Computed values

compound & space group & functional & remark & bulk modulus [GPa] \\
\hline
SrPtGa & P6̄m2 & PET-OMAD-S (machine-learned potential) & - & 65 \\
Na₄Ni₃Pd₃ & Cm & DFT-PBEsol & - & 57 \\
Hf₂RuN₃ & I4/mmm & DFT-PBEsol & - & 273 \\
Si3GeSn2 & I-4m2 & PET-OMat-S (machine-learned potential) & - & 57 \\
Li₂SrO₂ & P3̄m1 & PBEsol+D3 & - & 90 \\
BaCu2SiS4 & I-42m & DFT (LDA) & - & 74 \\
YTlSSe & P6̄m2 & LC-ωPBE & - & 48 \\
CdZrCu₄ & F4̄3m & DFT-HSE06 & - & 125 \\
Sc₃In₃YN₇ & R3m & DFT-PBEsol & - & 191 \\
In6PBi4Sb & P3m1 & PET-MAD-S 1.6 (machine-learned potential) & - & 39 \\
Ni₂AuZn₃ & P4/mmm & MACE-MPA-0 (machine-learned potential) & doubtful: it relaxed to a cell whose proportions differ from the given one's by over 8% & 127 \\
Ti₅Pt₃ & Im3̄m & PET-OMAD-S (machine-learned potential) & - & 168 \\
Sc₅FePo₆ & P3̄1m & DFT-PBEsol & not the ground state & 60 \\
RbLi₂SeCl & I4mm & DFT-PBEsol & - & 17 \\
MgSiPAs & I2₁2₁2₁ & PET-MAD-S 1.6 (machine-learned potential) & - & 66 \\
CsRb2InBr2Cl2 & P2/m & DFT-PBEsol & - & 16 \\